Calculated properties

* TaWSi4, (010) slab, about 8 Å thick ({001} on the underlying tetragonal axes), with As for the outermost Si: PBEsol work function φ 4.75 eV
* orthorhombic NiAl5 (100) in Cmmm, 5.9 Å film: revPBE (remark: doubtful: it includes the strain energy of another functional's geometry) surface energy γ 1.12 J/m^2
* rock-salt BaO in Fm-3m, (110) surface, 9.9 Å film: PBE ionization energy 2.63 eV; vs lab value: BaO (Fm-3m): ionisation energy = 5 eV (photoemission threshold)
* cubic Laves phase HfW2, rhenium incorporated on the tungsten sublattice, 1 in 16: PBE substitution energy -0.54 eV
* tetragonal ordered Ga0.5Al0.5P in P-4m2: r2SCAN volume 20.4 Å3/atom
* orthorhombic ordered GaP0.5As0.5 (100) in Pmn2_1, 3.9 Å film: PBEsol surface energy γ 0.62 J/m^2
* α-cristobalite silicon dioxide (100) in P4_12_12, 10.2 Å film: PBE+D3 calculated bandgap 2.20 eV; vs lab value: bulk SiO2 (quartz, P3121): band gap = 9.0 eV (approximate)
* CsCl-type LiAg in Pm-3m, (110) surface, 4.4 Å film: PBEsol (remark: doubtful: it includes the strain energy of another functional's geometry) surface energy γ 0.72 J/m^2
* trigonal Pd3P2S8 (palladium thiophosphate) in P-3m1, neutral phosphorus-site vacancy, 26-atom cell, from the pure elements: PBE+D3(BJ) formation energy 2.65 eV
* tetragonal ordered Hf0.5Zr0.5GeO4 in I-4: PBEsol (remark: doubtful: it includes the strain energy of another functional's geometry) E_f -2.68 eV/atom
* AuAlGa in F-43m, (110) surface, 8.5 Å film: r2SCAN+D3(BJ) work function φ 4.74 eV
* Pb2SnI6 in P-3m1, neutral Sn vacancy, 36-atom cell: r2SCAN+rVV10 highest spin moment of any atom 0.158 μB
* monoclinic NbSi4C5 in Cm: PBEsol cell length a 5.415 angstrom, length of lattice vector b 15.99 angstrom, cell parameter along the c axis 3.103 angstrom
* rock-salt ZnO in Fm-3m, (001) surface, 8.5 Å film: LDA (VWN) (remark: doubtful: it includes the strain energy of another functional's geometry) surface energy γ 1.00 J/m^2
* hexagonal MoRu3Si4 in P-6m2: PET-OMat-S (machine-learned potential) θD from elastic constants 494.4 K
* rhombohedral BiInAsSb (11-20) in R3m, 8.2 Å film: PBEsol density of states N(E) averaged over approximately EF ± 0.2 eV 0.370 states/eV per atom
* monoclinic Ta6Mo (001) in C2/m, 7.2 Å film: r2SCAN work function φ 3.76 eV
* Co2B in I4/mcm, (101) surface, 4.8 Å film: LDA work function φ 4.85 eV
* orthorhombic MgTiN2 (001) in Pnma, 7.1 Å film: MACE-MPA-0+D3(BJ) (machine-learned potential) surface energy γ 2.10 J/m^2
* monoclinic ordered Sn0.5Ge0.5S0.5Se0.5 in Pm: GLLB-SC (remark: doubtful) me* 0.47 mₑ
* triclinic Ga2TeS2 in P1: LDA (remark: doubtful: it includes the strain energy of another functional's geometry) ΔE_mix vs. Cc Ga2S3 and Cc Ga2Te3 30.94 meV/atom
* WS2 (tungsten disulphide), neutral tungsten-site vacancy in a sheet, 36-atom cell: PBE ionization energy 5.62 eV
* triclinic ordered Ga0.8Al0.2P0.2As0.8 in P1, neutral arsenic-site vacancy (site 1 of 4), 30-atom cell: PW91 (remark: doubtful: the moment doesn't fit the electron count, so bands are partly filled on this k-mesh) net spin magnetization integrated over the cell 0.773 μB, highest spin moment of any atom 0.058 μB
* InGa3PBiSb2 in Cm: PBE density of states N(E) averaged over approximately EF ± 0.4 eV 0.089 states/eV per atom, ΔE_mix vs. R3m InGa3PSb3 and R3m InGa3PBi3 4.662 meV/atom
* tetragonal Zr2N in P4_2/mnm, oxygen incorporated on the nitrogen sublattice, 25% O: r2SCAN+rVV10 density of states N(E) averaged over approximately EF ± 0.4 eV 0.446 states/eV per atom
* rhombohedral Rb2O (dirubidium oxide) in R-3m, (10-11) facet, 10.9 Å film: PBEsol ionization energy 1.75 eV
* Al2SeS in Pmn21: PET-MAD-S 1.6+D3(BJ) (machine-learned potential) volume 24.1 Å3/atom
* monoclinic RbAgHfTe3 in P2_1/m: MACE-MPA-0+D3(BJ) (machine-learned potential) E_f -0.76 eV/atom
* CoNiAl2 in P4/mmm, (110) surface, 6.1 Å film: PBEsol (remark: doubtful: it includes the strain energy of another functional's geometry) surface energy γ 2.20 J/m^2
* rhombohedral SnSc2Te4 in R-3m, neutral tin-site vacancy, 28-atom cell, from the pure elements: rev-vdW-DF2 formation energy 0.57 eV
* ZnCd3Se4 in I-42m: PBE+D3(BJ) calculated minimum direct energy gap 0.689 eV
* hexagonal niobium disilicide (0001), 6.6 Å film: r2SCAN work function φ 4.08 eV; vs lab value: NbSi2 (P6222): work function = 4.19 eV (298 K)